DFT results

According to r2SCAN+rVV10, Sr2ZnO2I2 in P-3m1 has a shear modulus of 11 GPa and a Young's modulus of 29 GPa.

According to r2SCAN+rVV10, CaCd2ZnPo4 in I-42m, No. 121 has a shear modulus of 7.3 GPa and a Young's modulus of 20.4 GPa.

At the DFT-PBE level, MoFeB in Pnma, No. 62 (no spin) shows a shear modulus of 141 GPa and a Young's modulus of 368 GPa.

According to r2SCAN+rVV10, Mg3TeO6 in R-3, No. 148 has a shear modulus of 78 GPa and a Young's modulus of 197 GPa.

According to DFT-r2SCAN, Th3C in Immm, No. 71 has a shear modulus of 17 GPa and a Young's modulus of 46 GPa.

At the r2SCAN+U level, CsCrBr3 in C2/c, No. 15 shows a shear modulus of 6 GPa and a Young's modulus of 15 GPa.

According to DFT-PBE, Rb2LiDyBr6 in Fm-3m has a shear modulus of 8 GPa and a Young's modulus of 21 GPa.

At the r2SCAN+rVV10 level, RbBeP in Pmn21, No. 31 shows a shear modulus of 13 GPa and a Young's modulus of 35 GPa.

According to DFT-PBE, BaZnO2 in P3121, No. 152 has a shear modulus of 33 GPa and a Young's modulus of 86 GPa.

According to DFT-r2SCAN, LiIr2Sn in Fm-3m, No. 225 has a shear modulus of 90 GPa and a Young's modulus of 235 GPa.

At the DFT-r2SCAN level, ScNiPb in Pnma, No. 62 shows a shear modulus of 29 GPa and a Young's modulus of 79 GPa.

According to DFT-r2SCAN, LaMgCoIn4 in P4/mmm, No. 123 has a shear modulus of 42 GPa and a Young's modulus of 105 GPa.

At the DFT-PBE level, CaMg3 in Pm-3m, No. 221 (no spin) shows a shear modulus of 16 GPa and a Young's modulus of 40 GPa.

At the DFT-r2SCAN level, ordered NiTe0.5Se1.5 in P21, No. 4 (no spin) shows a shear modulus of 36 GPa and a Young's modulus of 95 GPa.

According to DFT-r2SCAN, Zr2MnIrSi2 in Pmn21, No. 31 has a shear modulus of 98.1 GPa and a Young's modulus of 247 GPa.

According to r2SCAN+rVV10, CaZn2P2 in P-3m1, No. 164 has a shear modulus of 51 GPa and a Young's modulus of 126 GPa.

At the DFT-r2SCAN level, RbNaBe2F6 in Immm, No. 71 shows a shear modulus of 10.1 GPa and a Young's modulus of 27.2 GPa.

According to r2SCAN+rVV10, NaHg3O3Cl in R-3, No. 148 has a shear modulus of 10 GPa and a Young's modulus of 28 GPa.

At the DFT-r2SCAN level, LiPt2Ga4 in P4/mmm shows a shear modulus of 30.5 GPa and a Young's modulus of 84 GPa.

According to r2SCAN+rVV10, Cd3Si13P12Cl10 in P31m, No. 157 has a shear modulus of 15 GPa and a Young's modulus of 39 GPa.

At the DFT-r2SCAN level, Rh2VSn in I4/mmm, No. 139 shows a shear modulus of 82.7 GPa and a Young's modulus of 217 GPa.

At the r2SCAN+rVV10 level, LiHoSiO4 in Pnma shows a shear modulus of 51 GPa and a Young's modulus of 129 GPa.

According to DFT-r2SCAN, ScNiAl2 in Cmcm, No. 63 has a shear modulus of 73 GPa and a Young's modulus of 180 GPa.

According to r2SCAN+rVV10, NaInTe2 in I-42d, No. 122 has a shear modulus of 5 GPa and a Young's modulus of 14 GPa.

At the DFT-r2SCAN level, LuZrHgGa2 in P4/mbm (no spin) shows a shear modulus of 46 GPa and a Young's modulus of 119 GPa.

At the DFT-PBE level, alpha-RbAlF4 in P4/mbm, No. 127 shows a shear modulus of 27 GPa and a Young's modulus of 66 GPa.

At the DFT-PBE level, Zr2Nb5Ga in P4/mmm shows a shear modulus of 25 GPa and a Young's modulus of 71 GPa.

According to DFT-r2SCAN, TiWB2 in Amm2 has a shear modulus of 239.6 GPa and a Young's modulus of 565 GPa.

At the r2SCAN+rVV10 level, RuRh2Zn5 in Pnma shows a shear modulus of 57 GPa and a Young's modulus of 155 GPa.

At the r2SCAN+rVV10 level, Tm3TiBi5 in P63/mcm, No. 193 shows a shear modulus of 31.4 GPa and a Young's modulus of 81.8 GPa.

At the DFT-r2SCAN level, Th2Ge in I4/mcm, No. 140 shows a shear modulus of 43 GPa and a Young's modulus of 111 GPa.

According to DFT-PBE, TaMn2 in Fd-3m (no spin) has a shear modulus of 88 GPa and a Young's modulus of 238 GPa.